Computed values

PBEsol ΔSCF on r2SCAN+rVV10 geometries gives a surface Pd atom (bonded to 9 Pd, and to Mg of the adsorbate; level with the adsorbate-free surface's top heavy atom; one of 3 alike) beside reacted MgCp2 (split into C5H5Mg (on Pd) and C5H5 (on Pd)) on adsorbate-free Pd (111) facet (adsorbed at an areal density of 0.95/nm²) (remark: its lab check passed, but had no case like this; other products may be lower) a BE(Pd 3d5/2) relative to the Fermi edge with single-line experimental calibration of 335.07 eV and a Pd 3d5/2 binding energy shift relative to the substrate peak of -0.01 eV.